Within vdW-DF2, V6PtNi [Pm-3] is found to have a D(E) averaged from about 0.4 eV below to about 0.4 eV above E_F of 1.312 states/eV per atom.